DFT results

Crystal & Space group & Case & Theory & Remark & Result \\
\hline
(0001) face of beta-Si$_{3}$N$_{4}$ covered with 6.0 OH and 6.0 NH per nm² & - & ordered monolayer of the silanetriol C7H10O3Si (O-H* + R-Si(OH)3 → O-Si(OH)2R* + H2O, R = benzyl), 2 molecules per nm², 1 per cell & BEEF-vdW on rev-vdW-DF2 geometries & this kind of calculation missed its lab check; such changes were mostly too negative; the silanes aren't cross-linked & coating-induced work function change Δφ from the vacuum level shift under flat-band conditions -0.78 eV \\
H-covered 4H-SiC(11-20) & - & reaction CH4(g) + H* → CH3* + H2(g) (exchange with a surface group; the two bonds swap partners) at a surface Si atom, 1.07 nm² cell & HSE06-D3(BJ)//r2SCAN+rVV10 with a ωB97M-V cluster correction & not checked against measurements & barrier height ΔE‡ referenced to the adsorbed reactant state 3.66 eV; energy of the transition state with respect to the infinitely separated reactants 3.51 eV; back-reaction barrier from the surface-bound products 3.29 eV; overall E$_{a}$ (max. rise from any state to a later state, incl. desorption) 3.66 eV \\
alpha-quartz SiO2 & P3221 & Ge on Si's site next to Sn on Si's site, charge -1, spin 1/2, about C1 symmetry, nucleus: Sn with 4 O at 1.97 to 2.08 Å, part of the defect and with the most spin & DD-PBE0 on HSE06 geometries & a lower, rearranged state exists & N↑ − N↓ in the atom's Voronoi cell 0.428 electrons \\
monolayer Ga$_{2}$Se$_{3}$ in the α-In$_{2}$Se$_{3}$ structure & - & at +1% biaxial strain, in a form with both metals fourfold, on the polar form's lattice & DFT (PBEsol) & not checked against measurements & energy relative to the polar phase 66.97 meV per 5-atom cell \\
NbC (columbium carbide) & Fm-3m, no. 225 & interstitial N diffusion, under 1 bar each of NH3 and H2, as if the solution stayed dilute and no compound formed & RPBE + harmonic transition-state theory on rescaled r2SCAN geometries and vibrations & not checked against measurements; the defect's cell may have distorted, which slightly raises its energy; the barrier differs much at the rougher settings that chose the path & base-10 logarithm of the permeability in atoms per meter per second at 100 °C -51.7; base-10 logarithm of the permeability in atoms per meter per second at 400 °C -18.0; base-10 logarithm of the permeability in atoms per meter per second at 800 °C -2.2 \\
gas-phase dissociative ionization e⁻ + SbH2(NHtBu) → SbH2 + NHtBu⁺ (rearranged) + 2 e⁻ & - & - & B2GP-PLYP-D3(BJ)//ωB97X-D3(BJ) & not checked against measurements & thermodynamic threshold energy at 0 K 7.26 eV \\
amorphous In-Ga-Zn oxide (In:Ga:Zn = 1:3:6) & - & Zn atom (bonded to 4 O at 1.92 to 2.16 Å), defect-free, quenched sample 5 & r2SCAN with semicore states & such values missed their lab check; a learned potential made the glass & ⁶⁷Zn quadrupole coupling constant (C_Q) 33.2 MHz \\
the aqueous cleavage of the B-O bond of BF2-OSi(OH)3 (a cluster model of borosilicate glass) by F⁻ & - & 3 further explicit waters, etchant at 1 mol/L, associative path & ωB97M-V/SMD//B3LYP-D4 & this method missed its lab check; the vibrations don't confirm a saddle & gas-phase electronic term ΔE‡_gas of the Gibbs energy of activation at 25 °C 71.0 kJ/mol; implicit-solvent correction to the activation free energy at 25 °C 36.4 kJ/mol; zero-point energy contribution to the Gibbs free energy of activation at 25 °C -5.9 kJ/mol; thermal enthalpy term in the activation free energy at 25 °C 0.5 kJ/mol; −TΔ‡S (25 °C) -5.3 kJ/mol \\